Compound	Space group	Case	Theory	Remark	Result
Zr3Nb2Ge3	P63/mcm	-	HSE12	-	density of states within about 0.4 eV of the Fermi level 0.401 states/eV per atom
La3AuAg3	#44	-	DFT-r2SCAN	-	density of states within about 0.2 eV of the Fermi level 0.859 states/eV per atom
Sc4RhNi2	#166	(0001)-oriented surface, 7.2 Å thick	DFT-HSE06	-	work function 2.75 eV
Ni3Si4	#166	(11-20)-oriented surface, 3.6 Å thick	DFT-r2SCAN	-	work function 4.80 eV
alpha-BiFeO3	-	substitutional manganese on the iron site (Mn_Fe), sublattice concentration 1/6	DFT-PBEsol	-	substitution energy -0.93 eV
LiBa2AgP2	#187	(11-20)-oriented surface, 8.9 Å thick	DFT-HSE06	-	surface energy 0.73 J/m²
Pb4SnTe5	#71	(100)-oriented surface, 6.8 Å thick	DFT-HSE06	-	ionization energy 4.41 eV
CdZn3STe3	Pmm2	neutral Te vacancy (next to 2 Cd and 2 Zn), 32-atom cell	DFT-r2SCAN	-	calculated widest gap near the Fermi level 1.659 eV; calculated gap between filled and empty levels 1.659 eV
AgCo2NiF8	#65	(010)-oriented surface, 10.2 Å thick	PBEsol+DMFT	not the ground state	largest lasting moment of a d shell in the paramagnet 2.907 μB; largest instantaneous moment of a d shell 2.923 μB
Zr2InN	#194	substitutional phosphorus on the nitrogen site (P_N), sublattice concentration 1/8	r2SCAN+SOC	doubtful: it includes the strain energy of another functional's geometry	substitution energy 1.79 eV
WIrRh	-	(010) film, about 9 Å thick (on the ordered crystal's own axes), with Ni for the outermost Ir	DFT-HSE06	-	density of states within about 0.2 eV of the Fermi level 0.604 states/eV per atom
Hf2IrPd	C2/m	-	DFT-HSE06	doubtful: it includes the strain energy of another functional's geometry	formation energy -0.97 eV per atom
Fe2CoPt	I-4m2	neutral Fe vacancy (site 2 of 2), 36-atom cell, from the pure elements	DFT-PBEsol	-	formation energy 1.69 eV
RuRh6Pd	#123	neutral antisite rhodium on the palladium sublattice (Rh_Pd), 32-site supercell	DFT-r2SCAN	-	mean outward shift of the defect site's first shell of neighbours -0.021 Å; largest shift of a host atom 0.028 Å
ScTi3	Cmcm	(001) surface, 9.3 Å film	DFT-r2SCAN	-	mean distance to the nearest neighbour 2.762 Å; distance between the film's outermost nuclei 7.716 Å; shortest distance between two atoms 2.701 Å
LiAl3In2S4Se4	#81	-	SCAN+rVV10	-	hole mass (harmonic mean over directions) 1.419 m_e